NbRhPt2 in P4/mmm; r²SCAN; mean imaginary dielectric constant ε₂ due to interband transitions at wavelengths of 800 to 2500 nm 40
ScSrAs in No. 139; r²SCAN+rVV10; mean imaginary dielectric constant ε₂ due to interband transitions at wavelengths of 800 to 2500 nm 9.8
Al₂Pt₇CaSr₂ in No. 166; r²SCAN; mean imaginary dielectric constant ε₂ due to interband transitions at wavelengths of 800 to 2500 nm 46
La3Mg2In4 in C2/m; r²SCAN; mean imaginary dielectric constant ε₂ due to interband transitions at wavelengths of 800 to 2500 nm 29